Simulation summary

orthorhombic Hf0.5Zr0.5O2 thin film between (111)-oriented TiN electrodes, Zr atom (bonded to 4 O at 2.18 to 2.74 Å, 1 N at 2.19 Å and 1 Al at 3.12 Å; bonded to the added Al; 2.5 Å into the orthorhombic Hf0.5Zr0.5O2 from the electrode's outer plane that the polarization points towards) at Al on Ti's site (in the electrode's outer plane that the polarization points towards) in a stack by LAK ΔSCF on r²SCAN geometries (remark: atoms' shifts narrowly missed their lab check; one small model of the interface; includes a wider rearrangement of the stack; atoms move off their sites; the stack's own moments are left out; a final state screened by an electron from the metal, up to 1 eV under the poorly screened one; the oxide's binding energies are probably too high) -> Zr 3d binding energy relative to gas-phase ZrF4 (solid referenced to the Fermi level, gas to the vacuum level) -10.38 eV
amorphous Ga2O3, metal atom (of those within 4 Å) whose 1s level changes most at interstitial H (charge +1) by LAK ΔSCF on r²SCAN geometries (remark: not checked against measurements; a learned potential made the glass; some sites include a lasting rearrangement of the glass) -> site-to-site variation (1σ) in the Ga 2p core-level shift across the 16 sites where the atom in question is Ga 0.31 eV
gas-phase ion-pair formation e⁻ + AlH(iPr) → Al(iPr)⁺ + H⁻ + e⁻ by PBE0-D3(BJ)//ωB97X-D3(BJ) (remark: not checked against measurements) -> reaction threshold energy from thermochemistry at 0 K 8.52 eV
4H-silicon carbide, N substituting for C neighboring a vacancy on the Si sublattice, 4H polytype, charge -1, spin 1, on the hexagonal site of C and the quasi-cubic site of Si, about Cs symmetry, nucleus: N with 3 Si at 1.76 to 1.77 Å, part of the defect, 3.46 Å from the atom with the most spin by HSE -> integrated p spin density inside the atomic PAW sphere -0.001 electrons